| Crystal | Symmetry | Theory | Remark | Result |
|---|---|---|---|---|
| Fm-3m HfB12(110) on Pm-3m RuAl(110), fit 2 | - | r2SCAN+rVV10 | - | work per unit area to separate the interface into two free surfaces 4.85 J m-2; smallest cross-interface atomic separation 2.02 Å; contact potential 0.354 eV |
| interface of In0.375Al0.625P with MgS0.6875Se0.3125 grown on GaAs(110) | - | HSE06 + SOC | this method failed a lab check: barrier for electrons | band offset CBM(MgS0.6875Se0.3125) − CBM(In0.375Al0.625P) 0.297 eV |
| film of α-W(100) on monoclinic tantalum oxynitride (11-1) | - | r2SCAN+rVV10 | this method failed a lab check: work of separation | work per unit area to separate the interface into two free surfaces 3.61 J m-2 |
| Fm-3m Mg2Ge(110) on I-42d ZnSnSb2(110) | - | r2SCAN+rVV10 | - | work per unit area to separate the interface into two free surfaces 1.41 J m-2; smallest cross-interface atomic separation 2.52 Å; potential step due to the interface dipole -0.594 eV |
| hexagonal Ti2InN(0001) contact on cubic gallium phosphide (110) | - | r2SCAN+rVV10 with HSE06 band edges | this method failed a lab check: a barrier's change between two metals on one substrate | Schottky barrier to the conduction band 0.922 eV; Schottky barrier to the valence band 1.29 eV |
| Y8CN3 | R-3m | DFT-r2SCAN | - | V/N 21.6 A^3/atom |
| film of fcc rhodium(100) on cubic indium arsenide (100) | - | r2SCAN+rVV10 | - | smallest cross-interface atomic separation 2.40 Å; potential step due to the interface dipole -0.520 eV |
| 1L-CH/1L-tungsten diselenide | - | r2SCAN+rVV10 with HSE06 band edges | this method failed a lab check: barrier for holes | band offset VBM(WSe2) − VBM(CH) 0.163 eV |
| P6222 NbSi2(0001) on Pnnm In4Se3(010) | - | r2SCAN+rVV10 with HSE06 band edges | this method failed a lab check: a barrier's change between two metals on one substrate | Schottky barrier to the conduction band -0.0101 eV; Schottky barrier to the valence band 0.633 eV |
| NiAl(110) on Mg-ended KMgF3(001) (cubic perovskite structure) | - | r2SCAN+rVV10 | this method failed a lab check: a work of adhesion's change between two substrates | reversible work per unit area to separate the interface into two free surfaces 0.530 J m-2; Wad (capped at 2γ_metal) 0.532 J m-2; Young's contact angle 137 degrees |
| film of zircon-type yttrium orthovanadate (110) on tetragonal barium ditelluride (101) | - | r2SCAN+rVV10 | - | work per unit area to separate the interface into two free surfaces 0.578 J m-2; smallest cross-interface atomic separation 2.62 Å; potential step due to the interface dipole 1.02 eV |
| zirconium carbide (100)–platinum disulfide monolayer interface | - | r2SCAN+rVV10 | - | unrelaxed W_sep 0.725 J m-2; interlayer distance 2.84 Å; contact work function 4.00 eV; VL shift on addition of the two-dimensional layer 0.884 eV |